DFT results

Calculations on F(ads) on the (Co,Si)-terminated (110) face of CoSi₂ (F at its most stable site, 1.2 atoms/nm²) with RPBE on rescaled rev-vdW-DF2 geometries (remark: the same calculation in rev-vdW-DF2 missed its lab check on pure metals) yield an adsorption energy of F referenced to gaseous HF minus ½ H₂, negative if exothermic of -1.00 eV. With r²SCAN+rVV10, we obtain for a single CO₂ molecule on freestanding single-layer h-BN with a 13-atom pore of the three rings around one B, its 9 edge atoms each terminated by one H (remark: r2SCAN+rVV10 missed its lab check on the few such cases measured) an E(physisorbed system) − E(clean surface) − E(free adsorbate) of -0.247 eV and a permeation barrier from the physisorbed state of 0.076 eV. Calculations on atomic P on the ferromagnetic Ni(111) surface (2.1 P atoms/nm², most stable site) with BEEF-vdW on rescaled rev-vdW-DF2 geometries (remark: the same calculation in rev-vdW-DF2 missed its lab check on pure metals) yield a ΔE_P = E(P*) + (3/2) E(H₂, gas) − E(*) − E(PH₃, gas) of -1.41 eV. Calculations on a single NO molecule on suspended graphene with one H-terminated nanopore (one six-atom ring missing, one H on each of 6 rim atoms) with rev-vdW-DF2 on r²SCAN+rVV10 geometries (remark: r2SCAN+rVV10 missed its lab check on the few such cases measured) yield an E(physisorbed system) − E(clean surface) − E(free adsorbate) of -0.185 eV.